r2SCAN meta-GGA predicts that Mg3Rh2In [Cmmm, no. 65] has a nearest neighbours (Rh–In) of 2.70 Å, a nearest neighbours (Mg–Rh) of 2.73 Å and a nearest neighbours (Mg–In) of 2.79 Å.
r2SCAN meta-GGA predicts that ScMgRhPt [F-43m, no. 216] has a nearest neighbours (Mg–Rh) of 2.75 Å, a nearest neighbours (Sc–Pt) of 2.75 Å and a nearest neighbours (Sc–Rh) of 2.75 Å.